Calculated properties

orthorhombic YWO4 in Cmmm | r²SCAN+U | heat of formation -2.91 eV/atom
InGa2N3 in Cmc21 | HSE06 | volume 12.6 Å³/atom
trirutile Ta2VO6 | r²SCAN+rVV10 | total magnetic moment per atom 0.00 μ_B/atom
cubic Dy6Ni16Ge7 in Fm-3m | r2SCAN | heat of formation -0.57 eV/atom
orthorhombic SrRuSn2 in Cmcm | r2SCAN | heat of formation -0.41 eV/atom
monoclinic ZrTa3N6(20-1) in P2_1/m | r2SCAN | vacuum work function 3.99 eV
trigonal Li2MgPd2 in P-3m1 | r2SCAN | heat of formation -0.35 eV/atom
monoclinic HgZn2Be2S5 in C2, substitutional P on the S site | the study of a defect (r²SCAN+rVV10, against HSE06's band edges) | energy of formation of the defect with the Fermi energy at the gap centre, in the growth limit that favours it 1.38 eV
TlCu2TaS4 in Ama2, Hf on Ta's site | r²SCAN, against HSE06's band edges | depth of the impurity acceptor level above the top of the valence band 0.34 eV | distance of the deepest charge transition level from the closer band edge 0.34 eV
orthorhombic Li14MnN5 in Cmmm | PBE0 | total magnetic moment per atom 0.00 μ_B/atom
rhombohedral Ni3MnO6 in R3 | r²SCAN+U | heat of formation -1.30 eV/atom
monoclinic Zr11SnN16 in Pm | r2SCAN | shear modulus 96 GPa | Young's modulus of elasticity 248 GPa
tetragonal titanium monosilicide in I4_1/amd | r2SCAN | compression modulus 155 GPa
monoclinic Sc4Hf2C5 in P2/m | r2SCAN | heat of formation -0.73 eV/atom
trigonal Li3Nb4O8 in P-3m1 | r2SCAN | compression modulus 110 GPa
triclinic Zn8Be8Ge16PN31(01-1) in P1 | r2SCAN | surface energy σ 1.90 J/m2
MnFe6Si in Cmmm | r2SCAN | calculated bandgap 0.00 eV
tetragonal ordered Ta2W9As0.5P0.5 in P4mm | r2SCAN | volume 16.0 Å³/atom
tetragonal SrZrVGeO in P4/nmm | r2SCAN | volume 17.4 Å³/atom
rhombohedral PbLaRhTiO6 in R3 | r2SCAN | total magnetic moment per atom 0.00 μ_B/atom
triclinic MgMo9Zn7Al18Ge(-221) in P1 | r2SCAN | surface energy σ 1.74 J/m2
Co5Al3 in Cmmm | r2SCAN | shear modulus 115 GPa | Young's modulus of elasticity 287 GPa
Hf9N10 in P-1 | r2SCAN | volumetric mass density 12.67 g/cm^3 | decomposition energy ΔEd (compound minus competing phases) -2 meV atom⁻¹ | E_coh per atom 7.44 eV/atom | electronic density of states at the Fermi level N(EF) 0.19 per eV per atom
orthorhombic YCr7Sn8TaAs7O48 in Cmm2 | r²SCAN+U | volumetric mass density 6.21 g/cm^3 | decomposition energy ΔEd (compound minus competing phases) 75 meV atom⁻¹